{"compound": "VSnTiS6", "space_group": "Cm", "method": "r2SCAN+D3(BJ)", "density [g/cm³]": 3.789, "mean distance to the nearest neighbour [Å]": 2.404, "lattice constant a [Å]": 13.00, "lattice constant b [Å]": 3.454, "lattice constant c [Å]": 8.285, "β of the conventional cell [°]": 105.1}
{"compound": "Ta2Se8ICl", "space_group": "P1", "method": "rev-vdW-DF2", "density [g/cm³]": 6.260, "mean distance to the nearest neighbour [Å]": 2.583, "lattice constant a [Å]": 6.422, "lattice constant b [Å]": 7.165, "lattice constant c [Å]": 7.715, "mean distance from the Se site to its first shell of neighbours [Å]": 2.643}
{"compound": "H4MnNBr3", "space_group": "P63", "method": "r²SCAN", "remark": "not the ground state", "density [g/cm³]": 3.204, "mean distance to the nearest neighbour [Å]": 1.671, "lattice constant a [Å]": 7.535, "lattice constant c [Å]": 6.592, "mean distance from the Mn site to its 6 nearest neighbours [Å]": 2.691}
{"compound": "orthorhombic Ag2Cu4Ir", "space_group": "No. 44", "method": "r²SCAN", "density [g/cm³]": 11.51, "mean distance to the nearest neighbour [Å]": 2.571, "lattice constant a [Å]": 2.654, "lattice constant b [Å]": 3.742, "lattice constant c [Å]": 19.24, "mean distance from the Ir site to its 12 nearest neighbours [Å]": 2.714}